Simulation summary

Calculations on a sheet of In2TeSe (R3m) (2 layers) with PBE+D3(BJ) (remark: doubtful) yield an E_vac − E_CBM of 4.7 eV.
With DFT (LDA), we obtain for the (11-20) face of β-CuCl (7.4 Å thick film) an E_vac − E_CBM of 4.1 eV.
Calculations on Cu1 Ga1 S2 (Pmn21, orthorhombic) with r2SCAN+SOC yield a mean density of states in a window of roughly ±0.4 eV centred on EF of 0.030 states/eV per atom.
Calculations on Al2B2SbP3 (Fmm2) with DFT-PBEsol yield a formation energy of -0.1 eV/atom.
With PET-OMat-S+D3(BJ) (machine-learned potential), we obtain for Cd1 Hg3 Se1 Te3 (Cm, monoclinic) a Hill-averaged shear modulus GH of 11.34 GPa, a VRH-averaged elastic modulus E of 31.03 GPa, a highest Gamma-point phonon wavenumber of the calculated cell of 162.0 cm-1, a ΔE_mix vs. Cm Cd4SeTe3 and Cm Hg4SeTe3 of -3.549 meV atom⁻¹, a VRH Poisson's ratio of 0.368 and a speed of sound (longitudinal, polycrystalline) of 2.734 km s⁻¹.
Calculations on the (001) face of Al2 Ti1 (Cmcm, orthorhombic) (3.8 Å thick film) with DFT-PBEsol yield a mean density of states in a window of roughly ±0.2 eV centred on EF of 1.309 states/eV per atom.
Calculations on Cs2 F6 Hg1 Mn1 (Fm-3m, cubic) with DFT-r2SCAN yield a largest local magnetic moment (spin contribution) of 2.887 Bohr magnetons.
With DFT-r2SCAN, we obtain for a Si_Al center (next to 6 Al, 3 Cu and 3 Rh) in Al2 Cu2 Rh1 (R3m, rhombohedral) (x_Si = 12.5%) a mean density of states in a window of roughly ±0.4 eV centred on EF of 0.442 states/eV per atom.
Calculations on Ge4 Si1 Sn3 (P3m1, trigonal) with DFT-r2SCAN yield a mean density of states in a window of roughly ±0.4 eV centred on EF of 0.061 states/eV per atom.
Calculations on ZrN (Cmcm) (under +2.25% of biaxial strain in the (10-10) plane) with DFT-PBE yield an a-axis lattice constant of 3.266 angstrom, a lattice parameter b of 5.465 angstrom and a cell length c of 5.619 angstrom.
With DFT-HSE06, we obtain for the (100) face of Al2 Ba1 Te4 (I422, tetragonal) (16.9 Å thick film) an ionization potential of 5.9 eV.
Calculations on the (11-20) face of Rh1 Ru1 (R-3m, rhombohedral) (4.0 Å thick film) with DFT-PBEsol yield an average nearest-neighbor distance of 2.494 angstrom, a slab thickness between the outermost nuclei of 2.470 angstrom and a minimum interatomic distance of 2.407 angstrom.
Calculations on a neutral Sn vacancy in AgCu2Sn (Cmcm) (32-atom cell, from the pure elements) with DFT-PBEsol (remark: doubtful) yield a formation enthalpy of 1.5 eV.
With DFT-PBEsol, we obtain for the (010) face of Bi1 Sb3 Se2 Te4 (Cm, monoclinic) (4.2 Å thick film) an E_vac − E_CBM of 3.6 eV.
Calculations on the (100) surface of γ-TiCu (P4/nmm) (6.3 Å film) with DFT (LDA) yield an electron work function of 3.3 eV.
With DFT-PBEsol, we obtain for an As_B^{0} center in As2 B1 Ga1 (R3m, rhombohedral) (28 atoms per supercell, pure elements as reference) a formation enthalpy of 0.5 eV.